DFT results

Q: What does HSE06 on r2SCAN+rVV10 geometries give for a free-standing (001) slab of polar orthorhombic (Pca21) Hf0.5Zr0.5O2 with 6 cation layers ([001] polar axis, alternating Hf/Zr cation planes, F⁻ adsorption on the positive face and F-for-O substitution on the negative face, 1 of each per 53 Å² (1×2) cell) (remark: this method missed its lab check; the k-mesh can miss a band edge)?
A: The bulk-based ionization potential (IP) of the positive polar face is 8.87 eV and the ionization energy from the bulk VBM at the negative polar surface is 8.94 eV.

Q: What does one-shot HSE06 on r2SCAN+rVV10 orbitals and geometries give for a free-standing (101) slab of polar orthorhombic (Pca21) HfO2 with 8 cation layers (polar c axis, Cl⁻ adsorption on the positive face and H⁺ adsorption on the negative face, 1 of each per 36 Å² surface cell) (remark: not checked against measurements; sensitive to the arrangement of H; the k-mesh can miss a band edge)?
A: The ionization energy I at the face with positive polarization charge is 8.08 eV, the ionisation energy I of the surface with negative bound charge is 6.70 eV, the electron affinity (EA) on the face with positive polarisation charge is 2.76 eV, the electron affinity of the negative polar surface is 1.38 eV and the calculated E_gap (counting any surface states) is 5.32 eV.

Q: What does HSE06 on r2SCAN+rVV10 geometries give for a freestanding ZrO2 membrane with (112) faces and 8 cation layers, derived from the tetragonal P42/nmc polymorph (Miller indices referred to a 3.6 × 3.6 × 5.2 Å cell, clean surface) (remark: not checked against measurements; it may have no barrier to the lower form; only metastable; the k-mesh can miss a band edge)?
A: The mean ionization potential (IP) of the top and bottom surfaces is 6.25 eV, the EA (average of both surfaces) is 1.29 eV and the calculated E_gap (counting any surface states) is 4.95 eV.

Task: estimate the one-shot HSE06 on r2SCAN+rVV10 orbitals and geometries result for a substrate-free TiO2 film (tetragonal rutile, P42/mnm) with (110) orientation and 4 layers of cations (bare slab subjected to a biaxial strain of -2%) (remark: this method missed its lab check; the k-mesh can miss a band edge).
Answer: bulk-referenced ionization potential (average of the two surfaces) 8.33 eV

Q: What does r2SCAN+rVV10 give for a free-standing (101) film of 6 cation layers cut from tetragonal (P42/nmc) HfO2 (indexed on a 3.6 × 3.6 × 5.2 Å cell, bare, doped with 1 Al for Hf and 1 F for O per 45 Å² cell, dopants in the second cation layer) (remark: not checked against measurements; the doped film is only metastable; the k-mesh can miss a band edge)?
A: The ionisation energy I for the face near the dopant sites is 6.56 eV, the ionization potential on the side away from the dopants is 7.16 eV, the EA (surface nearest the dopants) is 2.33 eV, the electron affinity of the far surface is 2.93 eV and the calculated E_gap (counting any surface states) is 4.22 eV.

Task: estimate the one-shot HSE06 on r2SCAN+rVV10 orbitals and geometries result for a free-standing (001) film of 4 cation layers cut from α-PbO2-type (Pbcn) GeO2 (indexed on a 4.3 × 5.3 × 4.8 Å cell, bare) (remark: this method missed its lab check; it may have no barrier to the lower form; only metastable; the k-mesh can miss a band edge).
Answer: bulk-referenced ionization potential (average of the two surfaces) 9.53 eV

Q: What does one-shot HSE06 on r2SCAN+rVV10 orbitals and geometries give for a free-standing (110) film of 10 cation layers cut from rock salt (Fm-3m) AlN (bare) (remark: this method missed its lab check; the k-mesh can miss a band edge)?
A: The bulk-referenced ionization potential (average of the two surfaces) is 6.06 eV.

Task: estimate the r2SCAN+rVV10 result for an unsupported monoclinic θ-Al2O3(001) film (C2/m, 6 cation layers) (Miller indices referred to a 11.8 × 2.9 × 5.6 Å cell, clean surface) (remark: not checked against measurements; it may have no barrier to the lower form; only metastable; the k-mesh can miss a band edge).
Answer: mean ionization potential (IP) of the top and bottom surfaces 6.83 eV, EA (average of both surfaces) 3.53 eV and calculated E_gap (counting any surface states) 3.30 eV

Q: What does one-shot HSE06 on r2SCAN+rVV10 orbitals and geometries give for a freestanding MgO thin film with (210) surfaces and 16 cation layers derived from the Fm-3m rocksalt structure (2×1 surface unit cell, area 39 Å², H2O adsorbed on both sides, 2 on each) (remark: not checked against measurements; sensitive to the arrangement of H; the k-mesh can miss a band edge)?
A: The mean ionization potential (IP) of the top and bottom surfaces is 5.89 eV, the EA (average of both surfaces) is 0.98 eV and the calculated E_gap (counting any surface states) is 4.91 eV.

Q: What does r2SCAN+rVV10 give for a free-standing (001) slab of polar orthorhombic (Pca21) HfO2 with 6 cation layers (polar axis c, 1×2 cell, with 2 × (OH⁻ added on the positive face and H⁺ added on the negative face), doped with 1 La for Hf and 1 F for O per 52 Å² cell, dopants in the middle layers) (remark: not checked against measurements; sensitive to the arrangement of H; the k-mesh can miss a band edge)?
A: The ionization energy I at the face with positive polarization charge is 6.92 eV, the ionisation energy I of the surface with negative bound charge is 6.96 eV, the electron affinity (EA) on the face with positive polarisation charge is 2.63 eV, the electron affinity of the negative polar surface is 2.68 eV and the calculated E_gap (counting any surface states) is 4.29 eV.

Task: estimate the one-shot HSE06 on r2SCAN+rVV10 orbitals and geometries result for a free-standing (10-10) film of 6 cation layers cut from wurtzite (P63mc) GaN (2×1 cell, with 1 NH3 taken up on each face per 33 Å² cell) (remark: not checked against measurements; sensitive to the arrangement of H; the k-mesh can miss a band edge).
Answer: mean ionization potential (IP) of the top and bottom surfaces 5.95 eV, EA (average of both surfaces) 2.75 eV and calculated E_gap (counting any surface states) 3.20 eV

Task: estimate the one-shot HSE06 on r2SCAN+rVV10 orbitals and geometries result for an isolated ZnO(11-20) slab of 10 cation planes built from the P6_3mc wurtzite phase (H2O adsorbed on both faces, 4 per 29 Å² on each) (remark: not checked against measurements; some molecules are loosely bound and turn easily; sensitive to the arrangement of H; the k-mesh can miss a band edge).
Answer: mean ionization potential (IP) of the top and bottom surfaces 7.51 eV, EA (average of both surfaces) 4.54 eV and calculated E_gap (counting any surface states) 2.97 eV